Computed values

TM gives ScPtAu (space group I4mm) a density of states within about 0.2 eV of the Fermi energy of 0.503 states/eV per atom and a ⟨vF⟩ of 4.827 10⁵ m/s.
TASK gives SnAuLa (space group P6₃mc) a density of states within about 0.2 eV of the Fermi energy of 0.174 states/eV per atom.
GGA-PBEsol gives Ge2Si3C3 (space group P3m1) (+4.5% shear strain between [11-20] and [1-100]) a density of states within about 0.2 eV of the Fermi energy of 0.258 states/eV per atom, a total energy per atom referenced to zero strain of 8.302 meV atom⁻¹ and a τ of 4.115 GPa.
HSE06 hybrid DFT gives Zn₂ZrSi (space group P4/mmm) a density of states within about 0.2 eV of the Fermi energy of 0.242 states/eV per atom, a ⟨vF⟩ of 8.445 10⁵ m/s, a modulus of rigidity (Hill average) of 75.07 GPa, a VRH-averaged elastic modulus E of 184.9 GPa, a single-crystal elastic constant C11 of 224.0 GPa and a single-crystal elastic constant C12 of 78.53 GPa.
GGA-PBEsol predicts that SrMoF6 (space group C2/m) (-0.75% biaxial strain in the (100) plane) has a density of states within about 0.2 eV of the Fermi energy of 0.924 states/eV per atom, a spin polarization near EF of 100 %, a largest atomic spin magnetic moment of 1.644 Bohr magnetons, a total energy per atom referenced to zero strain of 0.766 meV atom⁻¹ and a ⟨σ∥⟩ (tension positive) of -0.651 GPa.
GGA-PBEsol predicts that FeNi5 (space group Cmmm) has a density of states within about 0.2 eV of the Fermi energy of 0.953 states/eV per atom, a spin polarization near EF of -67.05 %, a modulus of rigidity (Hill average) of 110.3 GPa, a VRH-averaged elastic modulus E of 284.8 GPa, a largest atomic spin magnetic moment of 2.805 Bohr magnetons and a Hill-averaged Poisson ratio of 0.291.
r2SCAN+rVV10 gives Cu₂BeGeTe₄ (space group I-42m) a density of states within about 0.2 eV of the Fermi energy of 0.105 states/eV per atom.
DFT-LDA predicts that GaTa₂ (space group P6₃/mmc) has a density of states within about 0.2 eV of the Fermi energy of 0.720 states/eV per atom.
r2SCAN meta-GGA gives Ni₂NbSi₂ (space group I4/mmm) (on the lattice of ZrNi2Si2) a density of states within about 0.2 eV of the Fermi energy of 0.538 states/eV per atom.
HSE12 gives Ti₃VC₂Sn₂ (space group P3m1) a density of states within about 0.2 eV of the Fermi energy of 0.363 states/eV per atom.
DFT-LDA gives TiHf₂N (space group Immm) a density of states within about 0.2 eV of the Fermi energy of 0.627 states/eV per atom and a ⟨vF⟩ of 3.340 10⁵ m/s.
LDA (VWN) predicts that PdPt₃ (space group I4/mmm) (+3% biaxial strain in the (001) plane, other dimensions held) has a density of states within about 0.2 eV of the Fermi energy of 1.984 states/eV per atom and a ⟨vF⟩ of 2.790 10⁵ m/s.
GGA-PBEsol predicts that SnCSi (space group P-3m1) has a density of states within about 0.2 eV of the Fermi energy of 0.137 states/eV per atom, a modulus of rigidity (Hill average) of 60.58 GPa, a VRH-averaged elastic modulus E of 152.7 GPa, a single-crystal elastic constant C11 of 196.8 GPa, a single-crystal elastic constant C12 of 65.90 GPa and a single-crystal elastic constant C13 of 48.26 GPa.
HSE06 hybrid DFT gives SnAlTi₄C₂ (space group P-6m2) a density of states within about 0.2 eV of the Fermi energy of 0.273 states/eV per atom.
r2SCAN meta-GGA gives Cd₂Au₂La (space group I4/mmm) (on the lattice of LaAu2Ag2) a density of states within about 0.2 eV of the Fermi energy of 0.435 states/eV per atom, a direction-averaged ωp of 5.864 eV, an intraband plasma energy for polarisation parallel to the basal plane of 6.247 eV, a c-axis unscreened plasma energy of 5.011 eV, a directionally averaged resistivity–mean free path product of 12.13 10⁻¹⁶ Ω m² and a ρ0λ within the basal plane of 11.01 10⁻¹⁶ Ω m².
HSE06 hybrid DFT gives full-Heusler Co₂MnSi a density of states within about 0.2 eV of the Fermi energy of 0.227 states/eV per atom, a spin polarization near EF of 53.11 % and a largest atomic spin magnetic moment of 3.475 Bohr magnetons. As measured, it has an ordered moment of 3.57 μB (Heusler, for Mn).
MS-B86bl gives Al₃GaAs₄ (space group P-3m1) a density of states within about 0.2 eV of the Fermi energy of 0.287 states/eV per atom.
OFR2 predicts that B11 AgTi (+3.6% shear strain between [100] and [001]) has a density of states within about 0.2 eV of the Fermi energy of 0.425 states/eV per atom, a ⟨vF⟩ of 4.130 10⁵ m/s, a total energy per atom referenced to zero strain of 4.603 meV atom⁻¹ and a τ of 2.403 GPa.
DFT-LDA predicts that Co₂FeSb (space group I4/mmm) (-1.5% biaxial strain in the (001) plane) has a density of states within about 0.2 eV of the Fermi energy of 1.211 states/eV per atom, a ⟨vF⟩ of 2.056 10⁵ m/s, a spin polarization near EF of -46.78 % and a largest atomic spin magnetic moment of 2.368 Bohr magnetons.
r2SCAN meta-GGA predicts that ScNiC2 (space group Amm2) (on the lattice of LaNiC2) has a density of states within about 0.2 eV of the Fermi energy of 0.367 states/eV per atom and a ⟨vF⟩ of 3.399 10⁵ m/s.
PBEsol+U predicts that anti-CdI2-type Ti₂O has a density of states within about 0.2 eV of the Fermi energy of 0.368 states/eV per atom and a ⟨vF⟩ of 3.915 10⁵ m/s.
r2SCAN+rVV10 predicts that SnZr₂ (space group I4/mmm) (on the lattice of Ta2Sn) has a density of states within about 0.2 eV of the Fermi energy of 0.644 states/eV per atom and a ⟨vF⟩ of 3.660 10⁵ m/s.
WC gives VNb₂TaC₄ (space group P3m1) (on the lattice of TaNb2SiC4) a density of states within about 0.2 eV of the Fermi energy of 0.419 states/eV per atom.
rSCAN predicts that Zr₃CN₂ (space group P-3m1) has a density of states within about 0.2 eV of the Fermi energy of 0.294 states/eV per atom.
GGA-PBEsol gives Ga₃InBSb₅ (space group R3m) a density of states within about 0.2 eV of the Fermi energy of 0.068 states/eV per atom.
GGA-PBEsol gives GaNi₂La (space group R-3m) a density of states within about 0.2 eV of the Fermi energy of 0.720 states/eV per atom, a ⟨vF⟩ of 3.794 10⁵ m/s, a modulus of rigidity (Hill average) of 34.50 GPa, a VRH-averaged elastic modulus E of 92.12 GPa, a single-crystal elastic constant C11 of 173.2 GPa and a single-crystal elastic constant C12 of 69.99 GPa.
WC predicts that AuSc₂Ag (space group Fm-3m) has a density of states within about 0.2 eV of the Fermi energy of 0.809 states/eV per atom and a ⟨vF⟩ of 4.041 10⁵ m/s.
HISS+SOC gives Ir₂WV (space group Cmmm) a density of states within about 0.2 eV of the Fermi energy of 0.504 states/eV per atom and a ⟨vF⟩ of 6.054 10⁵ m/s.
r2SCAN+SOC predicts that AlGaCdSc (space group Pmmm) has a density of states within about 0.2 eV of the Fermi energy of 0.301 states/eV per atom and a ⟨vF⟩ of 8.080 10⁵ m/s.
HSE03 predicts that ZrIrPdAl (space group F-43m) has a density of states within about 0.2 eV of the Fermi energy of 0.455 states/eV per atom and a ⟨vF⟩ of 5.632 10⁵ m/s.
HSE06 hybrid DFT predicts that NiBaPF (space group P4/nmm) (+1.6% biaxial strain in the (001) plane, other dimensions held) has a density of states within about 0.2 eV of the Fermi energy of 0.281 states/eV per atom.
TM predicts that Mo6GeSi (space group Pm-3) has a density of states within about 0.2 eV of the Fermi energy of 0.499 states/eV per atom.